Calculated properties

formula & space group & system & method & remark & highest phonon wavenumber at q = 0 (without LO–TO splitting) [cm⁻¹] \\
\hline
hafnium zinc silicide HfZn$_2$Si & #123 & - & hybrid DFT (HSE06) & without LO-TO splitting & 305 \\
ZnTeO$_4$ & #13 & (010) biaxial strain, ε$_∥$ = +3.6%, ε$_⊥$ = 0 & DFT (r2SCAN) & without LO-TO splitting & 722 \\